Hf5ScAu8 in Amm2 by PBEsol → energy of mixing from Sc3Au4 and Hf3Au4 in the I4/mmm structure 25.91 meV/atom